* aqueous cleavage of the Si-N bond of Si(OPO(OH)2)(OH)2-NHSiH3 (a cluster model of nitride in phosphoric acid) by HF with HCl, 3 more waters included explicitly, 1 mol dm⁻³ etchant with its components already associated, proceeds associatively: r²SCAN-D4/SMD//B3LYP-D4 (remark: this method missed its lab check; ωB97M-V's Si-N barriers are far below those from measured etch rates) Gibbs energy barrier at 25 °C (largest rise from the reactants or any minimum reached first) 19.4 kJ/mol, log10 of the Eyring rate per bond in s⁻¹ (25 °C, 1 mol/L of preassociated etchant) 9.4
* bare GaP(110), reaction Bi(CH3)3(g) → Bi(CH3)2* + CH3* (dissociative adsorption; Bi(CH3)2 goes to the P atom and CH3 to the Ga atom) at two bonded surface atoms (bare Ga and bare P), periodic cell with a 1.25 nm² cross section: r²SCAN+rVV10 (remark: charges from the smooth valence density) total Bader charge of the atoms that came from the gas (at the transition state) 0.16 e, total Bader charge of the atoms that came from the gas (with the products adsorbed) -0.01 e
* 4H-SiC, rhodium atom occupying a carbon lattice site, 4H structure, rhodium relaxes away from the quasi-cubic carbon site, net charge -1, 1 × 10^20 defects/cm^3, ignoring scattering by free carriers: PBEsol (partly with r²SCAN force constants) + T-matrix and Boltzmann transport (remark: the same calculation in r2SCAN missed its lab check on dopants that give free carriers; the defect's scattering is probably a little low; from a small supercell, whose images affect the defect strongly) mean phonon-defect scattering rate (2 THz) 1.7 ns⁻¹, mean phonon-defect scattering rate (3 THz) 21 ns⁻¹, mean phonon-defect scattering rate (4 THz) 420 ns⁻¹, mean phonon-defect scattering rate (6 THz) 120 ns⁻¹, mean phonon-defect scattering rate (8 THz) 120 ns⁻¹, mean phonon-defect scattering rate (12 THz) 140 ns⁻¹
* HCl adsorbed on Si-terminated TaSi2(10-12) precovered with 9.2 Cl per nm², 1.53 nm² cell: optB88-vdW//rev-vdW-DF2 (remark: the same calculation in rev-vdW-DF2 missed its lab check on clean surfaces; the surface itself rearranges; the layer has a lower arrangement that the search missed; may include a further rebuilding of the surface; the layer is metastable) adsorption energy (negative if bound) -0.26 eV, change in adsorption energy from the clean surface (positive if weaker) 0.01 eV
* alpha-Al2O3 in R-3c, interstitial W, net spin 1 μB at charge +1 and 0 μB at charge 0: HSE06 (remark: such energies were too low in their lab check) vertical emission energy if radiative (electron capture at charge +1) 0.81 eV, vertical photoionization energy (electron release from charge 0) 3.00 eV, vertical emission energy if radiative (hole capture at charge 0) 5.12 eV, vertical photoionization energy (hole release from charge +1) 7.30 eV
* bare Au(111) surface, ordered monolayer of the phosphonic acid C18H39O3P (R-PO(OH)2 → RPO3* + H2, R = octadecyl): rev-vdW-DF2 (remark: this kind of calculation missed its lab check; without the herringbone reconstruction) packing density with the lowest energy per molecule (out of 3.43, 3.92 and 4.58) 3.92 molecules/nm²
* gaseous AlH2(iPr), name: dihydrido(isopropyl)aluminium: G0W0@ωB97X-D3(BJ)//ωB97X-D3(BJ) binding energy of occupied level 1 (counted from the highest, with levels of like energy grouped) 9.7 eV
* amorphous GaZnO_x (Ga/Zn = 5/1), O atom (neighbours Ga at 1.81 Å (which has 4 O), Ga at 1.96 Å (5 O), Ga at 2.00 Å (5 O)), defect-free quenched configuration #6: r²SCAN ΔSCF (remark: not checked against measurements; a learned potential made the glass) core-level O 1s binding-energy shift (relative to its element's mean in the defect-free film) 0.02 eV
* α-cristobalite SiO2(101) with 4.9 single silanols per nm², band of the Si-O stretch of O bonded to Si and Zn (mixed with the Zn-O stretch of O bonded to Si and Zn; one mode per cell) at the reacting site before the step Zn-O-H* + Hf(NMe2)4 → Zn-O-Hf(NMe2)3* + HNMe2 (earlier: ZnMe2 binds at O-H and loses Me as CH4, then H2O replaces the grafted group's Me with OH, releasing CH4), 1.6 nm² cell: GGA-PBEsol mean length of the stretching bonds 1.596 Å
* amorphous indium gallium zinc oxide with an atomic ratio of In:Ga:Zn = 2:1:2, In atom (bonded to 6 O at 2.05 to 2.43 Å), defect-free quenched configuration #6: r²SCAN (remark: such values missed their lab check, which had only other elements; a learned potential made the glass) quadrupole coupling C_Q of ¹¹⁵In -310 MHz, field-gradient asymmetry η 0.46
* I_Si defect 4.5 Å beneath the Mo/Si-terminated tetragonal MoSi2(110) surface: r²SCAN+rVV10 on rescaled rev-vdW-DF2 geometries (remark: the same calculation in rev-vdW-DF2 missed its lab check on pure metals) substitution energy (I taken from gaseous HI minus ½ H2, Si returned to solid Si) 4.88 eV
* Si-I, substitutional gold complexed with the chromium interstitial, charge -1, spin 2, about Cs symmetry, nucleus: Si with 4 Si at 2.36 Å, 6.08 Å from the atom with the most spin, mean of 2 alike: r²SCAN on HSE06 geometries (remark: sensitive to the k-mesh; the isotropic part lacks core polarization) isotropic ²⁹Si hyperfine coupling a 4.84 MHz, axial ²⁹Si hyperfine coupling b (A∥ = a + 2b) 0.67 MHz
* a-SiO2/a-InGaZnO4 stack, O atom (bonded to 1 H at 0.97 Å, 1 Zn at 2.11 Å and 2 In at 2.20 to 2.42 Å; bonded to the added H; 2.0 Å into the amorphous InGaZnO4 from the interface) at an O vacancy with added H and F (charge +2; 2.9 Å into the amorphous InGaZnO4 from the interface) in a stack: PBEsol ΔSCF on HSE06 geometries (remark: atoms' shifts narrowly missed their lab check; one small model of the interface; includes a wider rearrangement of the stack) core-level O 1s binding-energy shift (relative to the same atom without the defect) 1.71 eV, initial-state part of the O 1s shift (relative to the same atom without the defect) 1.19 eV, final-state (screening) part of the O 1s shift (relative to the same atom without the defect) 0.52 eV
* monoclinic HfO2, fluorine atom occupying an oxygen lattice site complexed with a scandium atom occupying a hafnium lattice site, charge 0, on the O site with 3 Hf at 2.04 to 2.14 Å, atom: F with 2 Hf at 2.13 to 2.25 Å, 1 Sc at 2.19 Å and 4 O at 2.52 to 2.76 Å, part of the defect: PBEsol ΔSCF on r²SCAN geometries (remark: such values missed their lab check, which had only other elements) core-level F 1s binding-energy shift (relative to F on O's site at charge +1) -0.51 eV
* CH2CH* → CH2* + CH* on Co/Si-terminated CoSi2(110): r²SCAN+rVV10//rev-vdW-DF2 (remark: not checked against measurements) reaction energy (each species adsorbed separately) -0.27 eV
* single Bi atom adsorbed on monolayer MoTe2: r²SCAN+rVV10 distance to the nearest Te atom (at the easiest hop's saddle) 3.66 Å, height above the clean surface's outermost atom (at the easiest hop's saddle) 3.19 Å, Bader charge (at the easiest hop's saddle) 0.05 e, magnitude of its Hirshfeld spin moment (at the easiest hop's saddle) 2.56 μB